Si$_{28}$B$_{6}$P$_{4}$O$_{75}$ glass (a borophosphosilicate with Si, B and P in the atomic proportions 14:3:2), reaction P=O + H2 → P(H)-OH of one molecule with one P=O bond, at one 1.46 Å bond picked for a low transition state, with the attacked P bonded to O at 1.46, O at 1.56, O at 1.57 and O at 1.58 Å, and the double bond's O to 1 P by rev-vdW-DF2 on r2SCAN+rVV10 geometries (remark: the same calculation in r2SCAN+rVV10 missed its lab check on reaction energies; the glass is a bond-switching model) => E(product) − E(empty glass) − E(free molecule) 0.42 eV
CH$_{3}$OH(ads) → CH$_{3}$O(ads) + H(ads) on Ru(10-15) at a C$_{2}$H$_{5}$ precoverage of 5.9 nm⁻², surface cell area 1.35 nm² by RPBE//rev-vdW-DF2 (remark: not checked against measurements; the layer rearranges into a higher form than its reference, and a lower one may exist; the layer rearranges into a lower form than its reference; the layer has a lower arrangement that the search missed; the search may have missed a lower arrangement of the layer) => energy change of the surface reaction, each species adsorbed on its own -0.11 eV
CH$_{2}$CH* + O* → C$_{2}$H$_{2}$* + OH* step on the (100) surface of Rh by r2SCAN+rVV10//rev-vdW-DF2 (remark: not checked against measurements) => energy change of the surface reaction, each species adsorbed on its own -0.64 eV
bare Pt(111) facet, reaction Et* → CH2=CH2* + H* (ligand's decomposition on a metal; following C2H6 → Et* + H), 1.07 nm² surface cell by r2SCAN+rVV10 (remark: not checked against measurements; its electronic state is in doubt) => reaction energy -0.32 eV